DFT results

Q: What does r2SCAN+D3(BJ) give for Ti substituting for Bi (3-fold site) in pilsenite (Bi4Te3) (R-3m) (1 in 16) (remark: doubtful: the moment doesn't fit the electron count, so bands are partly filled on this k-mesh)?
A: The net spin moment of the cell is 0.878 μB and the largest spin moment on one atom is 0.818 μB.

Task: estimate the LDA result for Bi substituting for S (site 8 of 8) in Cd3HgS4 (P1) (1 in 16) (remark: doubtful).
Answer: net spin moment of the cell 0.200 μB and largest spin moment on one atom 0.084 μB

Task: estimate the BEEF-vdW result for a neutral Np vacancy defect (Vac_Np) in neptunium hexaboride (P4/mmm) (28-atom supercell) (remark: doubtful: the moment doesn't fit the electron count, so bands are partly filled on this k-mesh).
Answer: net spin moment of the cell 4.314 μB and largest spin moment on one atom 3.869 μB

Q: What does r²SCAN give for Sr substituting for La in Ba2LaTaO6 (R-3) (1 in 4)?
A: The net spin moment of the cell is 1 μB and the largest spin moment on one atom is 0.063 μB.